Within DFT-r2SCAN, rhombohedral Au3Na2KSbP (R3m, #160) (+0.8% isotropic strain within the (0001) plane) is found to have an E_strained − E_unstrained of 0.502 meV per atom and a mean in-plane stress σ∥ (positive = tensile) of 0.394 GPa.
half-Heusler PtTiGe (F-43m, #216) (-0.8% isotropic strain within the (001) plane) was studied in AM05, where its E_strained − E_unstrained equals 1.142 meV per atom and its mean in-plane stress σ∥ (positive = tensile) equals -1.375 GPa.
rhombohedral NbLaBa2O6 (R-3, #148) (-1.6% isotropic strain within the (0001) plane) was studied in DFT-r2SCAN, where its E_strained − E_unstrained equals 5.632 meV per atom and its mean in-plane stress σ∥ (positive = tensile) equals -3.467 GPa.
tetragonal TaAs (I4_1md, #109) (uniaxial ε_[001] = +1.5%, ε⊥ = 0) was studied in HISS, where its E_strained − E_unstrained equals 3.553 meV per atom and its uniaxial stress σ (positive in tension) equals 4.403 GPa.